compound & symmetry & system & functional & remark & result \\
\hline
hydroxylated hexagonal La2O3(0001), with 10.0 OH per nm² & - & reaction O-H* + Zr(NMe2)4 → O-Zr(NMe2)3* + HNMe2 (first ligand exchange), 1.20 nm² cell & RPBE//r2SCAN+rVV10 & not checked against measurements; includes a rearrangement after desorption & E_des (product) -1.42 eV \\
a-InGaZnO4 at a low density of 4.75 g/cm³ & - & O atom (neighbours Ga at 1.96 Å (which has 4 O), In at 2.19 Å (5 O), In at 2.21 Å (5 O), In at 2.25 Å (5 O); 2.71 Å from the defect) at an O vacancy (charge +2; the missing O was bonded to 2 In, 1 Ga and 1 Zn; nearest metals Ga at 2.1 Å, In at 2.2 Å, In at 2.7 Å, Zn at 2.9 Å and Ga at 3.1 Å), 1 eV broadening, energy scale calibrated to ZnO's measured peak & r2SCAN with a full core hole & such values missed their lab check; a learned potential made the glass; includes a lasting rearrangement of the glass & E_onset (O K-edge, σ = 0.25 Mb) 532.10 eV; O K-edge XAS centroid (528–548 eV) 538.55 eV; energy position of peak 1 of 3 in the O K-edge X-ray absorption near-edge structure 533.3 eV; position of the 2nd of 3 oxygen K-edge absorption peaks 536.3 eV; energy of the 3rd of 3 peaks in the O K-edge XAS spectrum 545.5 eV \\
three-step thermal ALD cycle (Ni(iPr-amd)2 / Al(CH3)3 / H2) depositing Ni2Al3 on Al-terminated Ni2Al3(10-11) & - & doses: 10 Pa for 2 s then 100 Pa for 10 s then 100 Pa for 10 s, with 5 s purges, iPr-amd: N,N'-diisopropylacetamidinate & a mean-field microkinetic model on RPBE//rev-vdW-DF2 (worse than guessing on published processes) & this model missed its lab check; the precursor already loosens a ligand as it lands; the model has no sink for the precursor's carbon, so any that stays limits growth; saturation is unsure, as dense layers rebuild the surface; no growth of Ni2Al3, with solid AlN favoured; that may be false, as this functional puts deposition too far uphill & net growth per cycle (GPC) of Al at 100 °C 0.00 atoms/nm²; net growth per cycle (GPC) of Ni at 100 °C 0.00 atoms/nm²; net growth per cycle (GPC) of Al at 200 °C 0.00 atoms/nm²; net growth per cycle (GPC) of Ni at 200 °C 0.00 atoms/nm² \\
α-quartz SiO2 & - & substitutional Ag on the Si site (AgSi), net spin 2 μB at charge +1 and 1 μB at charge 0 & HISS & the same atoms are lower as another defect & configuration-coordinate difference ΔQ between the q = +1 and q = 0 equilibrium geometries 4.19 amu^½ Å; maximum atomic displacement between charge states +1 and 0 0.26 Å \\
fluorinated bixbyite In2O3(111), F areal density 3.4 × 10¹⁴ cm⁻² & - & ligand transfer F* + AlCl(CH3)2 → CH3* + AlFCl(CH3), which hands CH3 to a top In atom (originally bonded to 3 O and 3 F; already with 2 CH3 in place of as many F; already 2.7 Å from its original site), 1.78 nm² cell & ωB97M-V//r2SCAN+rVV10 & r2SCAN+rVV10 missed its lab check on barriers; the barrier may be largely the molecule's release from another site & ETS − E_separated reactants -0.94 eV \\
amorphous oxide with a metal composition of In:Ga:Zn = 1:3:2 & - & O atom (bonded to 2 Ga and 2 Zn; 2.98 Å from the defect) at an O vacancy holding one H (charge -1; as H on metal; the missing O was bonded to 2 Ga and 1 Zn; nearest metals Ga at 1.5 Å, Ga at 1.6 Å, Zn at 2.0 Å, Ga at 3.5 Å and Zn at 3.5 Å) & LAK on r2SCAN geometries & such values missed their lab check; a learned potential made the glass; metals trap two of the electrons, and in HSE06 such forms are almost never as stable as charge +1 & electric quadrupole coupling constant C_Q of the O-17 nucleus -3.00 MHz \\
free-standing (101) slab of tetragonal (P42/nmc) ZrO2 with 6 cation layers & - & indexed on a 3.6 × 3.6 × 5.2 Å cell, bare, doped with 1 Nb for Zr and 1 N for O per 45 Å² cell, dopants in the outermost cation layer & LDA on r2SCAN+rVV10 geometries & the same calculation in r2SCAN+rVV10 missed its lab check & E_seg relative to the middle of the film (negative means favorable) -0.275 eV per Nb \\
cuprite Cu2O & - & substitutional Zn on the Cu site (ZnCu), charge -1 & DFT-r2SCAN & - & average net Bader charge of 2 oxygen atoms at a distance of 2.0 Å from the defect centre -1.13 e; Q_Cu (Bader, single atom at r = 2.5 Å from the defect centre) 0.50 e; average net Bader charge of 4 copper atoms at a distance of 2.7 Å from the defect centre 0.52 e; average net Bader charge of 2 copper atoms at a distance of 3.1 Å from the defect centre 0.53 e; average net Bader charge of 2 oxygen atoms at a distance of 3.2 Å from the defect centre -1.09 e; Q_Cu (Bader, single atom at r = 3.4 Å from the defect centre) 0.54 e \\
Sb_6 cluster on the clean wurtzite ZnO(10-10) surface & - & lowest flat-lying form & r2SCAN+rVV10 & the flat form isn't level & shortest Sb-Sb bond length in the cluster 2.79 Å; d_min to surface O 2.07 Å; cluster net charge from Bader analysis 1.31 e; Hirshfeld-partitioned net spin moment on the supported cluster 0.0 μB; energy to detach the cluster from the support with its shape held frozen (positive if bound) 7.21 eV \\
otherwise H-covered 3C-SiC(001)-2×1 & - & reaction H(g) + CH3* → CH2* + H2(g) (abstraction by a radical) at a surface Si atom, a neighbouring Si bears H, 1.52 nm² cell & HSE06-D3(BJ)//r2SCAN+rVV10 & not checked against measurements; the surface has already gained unpaired spins & E_ads before reaction (negative = bound) -0.59 eV \\
the transition state of the gas-phase abstraction ReF6 + CH3 → ReF5 + CH3F & - & triplet path & ωB97X-D3(BJ) & - & absolute value of the imaginary frequency 425 cm-1; d(Re–C) of the additional bond between the reactants 3.60 Å; Mayer bond index of the additional Re–C bond joining the two reactants 0.25; net Hirshfeld charge on the first reactant moiety -0.18 e; α minus β electron population on the first reactant's atoms 1.30 \\
silicon dangling bond back-bonded to three silicon atoms near the interface of HfSiO4 with Si(001) & - & 0.6 Å into the Si from interface 1, the upper (001) face of Si against HfSiO4, total charge 0, reaction: among the atoms of Si• + HCl, a step that breaks Cl-H and forms Si-H & DFT-HSE06 & one path at one site in one model; a more direct path may be much lower; not checked against measurements & apparent reaction barrier measured from the isolated neutral dangling bond and gaseous HCl 0.90 eV \\
Si & - & substitutional Au atom complexed with an interstitial Li atom (Au(Si)–Li(i)), charge 0, spin 1, about C3v symmetry, nucleus: Si with 4 Si at 2.35 to 2.36 Å, 3.84 Å from the atom with the most spin, mean of 6 alike & r2SCAN on HSE06 geometries & the ground state is unsure & site spin magnetisation (Voronoi-cell integration) 0.034 electrons \\
bare α-Al2O3(0001) & - & band of the rock of CH3 bonded to N (mixed with the antisymmetric deformation of CH3 bonded to N; the highest in wavenumber of 4 such; one mode per cell) at the reacting site after the step SiMe2(NMe2)2 → SiMe2(NMe2)* + NMe2*, 1.4 nm² cell & DFT-PBEsol & such values missed their lab check in r2SCAN+rVV10; other bonds also changed, which the equation doesn't show; the product may have lower forms & harmonic vibrational frequency 1238 cm-1 \\
V_O–N complex near the a-Al2O3/a-InGa3Zn2O8 interface & - & 0.8 Å into the amorphous InGa3Zn2O8 from interface 2 & HISS & one site in one model; the passivant doesn't stay bonded at the defect; includes a wider rearrangement of the stack; an unsure charge correction; the same calculation in HSE06 missed its lab check & thermodynamic charge-state transition energy (+5/+4) measured from the valence band top of amorphous InGa3Zn2O8 2.29 eV; thermodynamic charge-state transition energy (+4/+1) measured from the valence band top of amorphous InGa3Zn2O8 2.56 eV \\
N dangling bond backed by three Ga, with the N replaced by Se, near the Al2O3/Al0.25Ga0.75N(0001) interface & - & 1.2 Å into the Al0.25Ga0.75N from interface 2, the N face, (000-1), of Al0.25Ga0.75N against Al2O3 & DFT-HSE06 & one site in one model; shallow levels aren't counted & stable charge state across the Al0.25Ga0.75N band gap 0.00 e \\
2H-MoTe2 (P63/mmc) substitutionally doped with fluorine to 5.4×10²⁰ cm⁻³ (2.08% of the tellurium sites) & - & bulk layered crystal, periodic array of neutral dopants, at the undoped r2SCAN+rVV10 lattice, site symmetry m, no spin-orbit coupling & r2SCAN on r2SCAN+rVV10 geometries & not checked against measurements; another form is close in energy, and other methods may prefer it & total magnetization per dopant atom 1 μB; local magnetic moment of F 0.03 μB; magnetic moment μNN on the neighbors of F 1.01 μB \\
c-BN & - & interstitial Zn diffusion, path: the lowest for long-range travel, charge 0 & DFT-r2SCAN & it may have changed its form; not checked against measurements & diffusion barrier with -2% equibiaxial strain applied in the (001) plane (most favourable orientation) 4.185 eV \\
free-standing (101) slab of tetragonal (P42/nmc) HfO2 with 6 cation layers & - & indexed on a 3.6 × 3.6 × 5.2 Å cell, with 2 H2O taken up on each face, doped with 1 Al for Hf and 1 interstitial H per 45 Å² cell, dopants in the second cation layer at the face with the lower vacuum level before doping & r2SCAN+rVV10 & not checked against measurements; the doped film is only metastable; sensitive to the arrangement of H & Δ(ΔE_vac) on doping (higher minus lower vacuum-level face of the undoped film) -0.15 eV \\
zirconium carbide ZrC & No. 225 & substitutional Si on the Zr site (SiZr) & PBEsol on r2SCAN geometries & not checked against measurements & Si impurity formation energy, referenced to bulk Si and bulk Zr 5.45 eV \\
interstitial F at the coincidence interface of Pnma NiSi(010) with Ta-terminated WC-type TaN(0001) & - & one solute atom per 1.42 nm², matched at 5:19 surface cells, rotated by 7.4°, TaN strained by 3.5% and -3% & RPBE & not checked against measurements; an idealized interface, with no sites tried inside the TaN & E_seg at the most stable site, relative to a bulk NiSi interstitial site (negative = bound) -2.21 eV \\
amorphous In-Ga-Zn oxide (In:Ga:Zn = 1:2:1) & - & O atom (bonded to 2 In and 1 Ga at 1.84 to 2.32 Å), defect-free, quenched sample 6 & r2SCAN with semicore states & such values missed their lab check; a learned potential made the glass & electric quadrupole coupling constant C_Q of the O-17 nucleus 5.18 MHz \\
reaction Rh(CH2CHCH2)(CO)2* → Rh(CH2CHCH)(CO)2* + H* on Si-terminated MnP-type RhSi(011) (axes b < a < c) precovered with 3.8 CH2CHCH2 per nm² & - & 1.58 nm² cell & r2SCAN+rVV10//rev-vdW-DF2 & the same calculation in rev-vdW-DF2 missed its lab check on clean surfaces' barriers; the layer has a lower arrangement that the search missed; the barrier may be far too high, as the path may not begin at the reactant's lowest pose; the barrier may be too low, as DFT didn't follow the whole path & barrier height from the adsorbed reactant to the transition state 1.44 eV; difference in gas-referenced transition-state energy between the covered and clean surfaces (covered − clean) 1.00 eV \\
a-InGaO (In:Ga = 1:1) & - & O atom (bonded to 2 In and 1 Ga; 3.30 Å from the defect) at an O vacancy (charge +2; the missing O was bonded to 1 In and 2 Ga; nearest metals Ga at 1.8 Å, In at 1.9 Å, Ga at 2.9 Å, Ga at 3.2 Å and In at 3.7 Å) & HSE06 on r2SCAN geometries & such values missed their lab check; a learned potential made the glass & electric quadrupole coupling constant C_Q of the O-17 nucleus 6.05 MHz \\
single niobium adatom at the B-type step edge, with its triangular microfacet, on aluminum (111) & - & - & r2SCAN+rVV10 & this method missed its lab check on metal adatoms; the adatom is metastable, as it's lower once it enters or rearranges the surface; the adatom is partly embedded, or the surface buckles under it & adsorption energy at the base of the step, with respect to an isolated atom (negative means binding) -5.098 eV \\
reactant complex of the gas-phase reaction MoO2(acac)2 + C6H5OH → MoO2(OC6H5)(acac) + Hacac & - & singlet; second reactant: a molecular model of a phenolic hydroxyl; surface modeled: an oxidised carbon mask, or a resist; Hacac: acetylacetone (enol), acac: acetylacetonate & ωB97X-D3(BJ) & - & entropy relative to the separated reactants at 298 K and 1 bar -185.1 J/(mol K); net Hirshfeld charge on the first reactant moiety 0.04 e \\
hcp Ti & - & vacancy-assisted diffusion of substitutional Ta on Ti sites, path: the lowest for long-range travel & RPBE & - & diffusion barrier 0.57 eV \\
the reaction SiH4* → SiH3* + H* on Si-terminated TaSi2(10-12) precovered with 17.7 Ta per nm² & - & 1.53 nm² cell & harmonic transition-state theory on RPBE//rev-vdW-DF2 & the layer has a lower arrangement that the search missed & log10 of the reactive uptake coefficient per gas-surface collision at T = 300 °C 0.0 \\
V_O defect in the interface region of a-La2O3 on a-HfO2 & - & 3.2 Å into the amorphous HfO2 from interface 2, at a site bonded to 3 Hf & HISS & one site in one model; shallow levels aren't counted; a lower structure may be missing & thermodynamically stable charge state with EF at the valence band maximum of amorphous La2O3 2 e; stable charge state at the CBM of amorphous La2O3 -2 e \\
Fe(C3H2O4)3³⁻ ion in water solution & - & octahedral, sextet, ligand bound by 6 carboxyl O; ligand, in any protonation state: malonate & B3LYP-D4/C-PCM with no outer waters & - & bond distance from iron to the nearest carboxyl oxygen of the ligand 2.019 Å; maximum Fe–O(carboxyl) bond distance 2.030 Å \\
monoclinic HfO2 & P21/c & Sn on Hf's site next to Ta on Hf's site, net spin 1 μB at charge 0 and 0 μB at charge -1 & DFT-HSE06 & one charge is never the lowest (negative U) & configuration-coordinate difference ΔQ between the q = 0 and q = -1 equilibrium geometries 1.93 amu^½ Å; maximum atomic displacement between charge states 0 and -1 0.17 Å \\
O on N's site with added H near the interface of Si3N4 on the polar faces of GaN & - & 6.0 Å into the GaN from interface 2, the N face, (000-1), of GaN against Si3N4 & DFT-HSE06 & one site in one model & net spin moment, q = +2 0.00 μB \\